Calculated properties

La2NiGa7 (P4mm) | r2SCAN | absorption of a small sphere in water (400 to 700 nm): 13 μm²/μm³ | absorption of a small sphere in water (700 to 1350 nm): 4.3 μm²/μm³
Y5GeAs4 (I4/m) | r2SCAN | shear modulus: 44.9 GPa | Young's modulus: 113 GPa | Poisson ratio: 0.26 | density: 5.47 g/cm³ | hydrostatic bulk modulus: 79.0 GPa | universal anisotropy index: 0.96